| crystal | space group | theory | result | expt. |
|---|---|---|---|---|
| Sr2Fe2O5 | Ima2 | r2SCAN+rVV10 | maximum local moment m$_{max}$ 3.75 μ_B; magnetization 0.00 T; magnetic energy difference ΔE = E$_{other}$ − E$_{FM}$ (lowest-energy other order) -300 meV per magnetic atom | Sr2Fe2O5 (Pnma): ordered moment 4.5 μB (for Fe, 77 K) |
| Fe2CrO3F3 | P-1 | r2SCAN+U | mass per unit volume 4.37 g/cm3 | - |
| rubidium copper scandium fluoride (Rb$_2$Cu$_3$ScF$_{12}$) | P1, triclinic | r2SCAN | formation enthalpy -2.65 eV atom⁻¹ | - |
| Hf2NbV6 | P-3m1 | PBE | formation enthalpy 0.01 eV atom⁻¹ | - |
| NaNO2 | Imm2 | HSE06 | computed energy gap 4.52 eV | optical gap 3.14 eV (single crystal, 298 K, approximate, optical absorption edge) |
| potassium nickel oxide (K$_2$NiO$_3$) | Cmcm, orthorhombic | r2SCAN+U | computed energy gap 0.46 eV | - |
| CdSiO$_3$ | C2/c, monoclinic | r2SCAN | bulk elastic modulus 89 GPa | - |
| barium tantalum vanadium oxide (BaTa$_2$V$_2$O$_{11}$) | R$\bar{3}$m, rhombohedral | r2SCAN | formation enthalpy -2.99 eV atom⁻¹ | - |